amorphous In-Ga-Zn-O (In:Ga:Zn = 2:2:1), Zn atom (bonded to 5 O; 2.95 Å from the defect) at interstitial H (charge -1; as a hydroxyl; nearest metals Zn at 2.5 Å, In at 2.7 Å, In at 2.8 Å, Ga at 2.9 Å and Zn at 2.9 Å) | DFT (r2SCAN) (remark: not checked against measurements; a learned potential made the glass; it may ionize in a larger cell; metals trap two of the electrons, and in HSE06 such forms are almost never as stable as charge +1; includes a lasting rearrangement of the glass; without the cell's charged background, about 0.2 eV higher per unit of positive charge; with the core hole its sign may differ) | Zn 1s binding energy shift without final-state effects, relative to the Zn average in the defect-free film 0.62 eV | initial-state contribution to the Zn 1s binding energy shift, referenced to the same atom with no defect present 0.64 eV